Mg3Cd3SSe5 (space group Cm) by DSH => theoretical largest energy gap near the Fermi level 3.248 eV, theoretical ε(lowest unoccupied) − ε(highest occupied) 3.248 eV